r²SCAN run on 4H-SiC (space group P63mc), Al on Si's site next to interstitial O, 4H polytype, charge +1, on the Si site with 4 C at 1.88 to 1.89 Å and the C site with 4 Si at 1.88 to 1.90 Å (remark: such values missed their lab check) finished: initial-state Si 2p binding-energy shift from the perfect crystal (mean over 2 atoms 3.0 Å from the defect's centre) = 0.46 eV, initial-state C 1s binding-energy shift from the perfect crystal (mean over 2 atoms 3.3 Å from the defect's centre) = 0.62 eV, initial-state Si 2p binding-energy shift from the perfect crystal (mean over 2 atoms 3.6 Å from the defect's centre) = 0.16 eV, initial-state C 1s binding-energy shift from the perfect crystal (mean over 2 atoms 3.7 Å from the defect's centre) = 0.58 eV, initial-state Si 2p binding-energy shift from the perfect crystal (one atom 3.8 Å from the defect's centre) = 0.42 eV, initial-state C 1s binding-energy shift from the perfect crystal (mean over 2 atoms 4.3 Å from the defect's centre) = 0.68 eV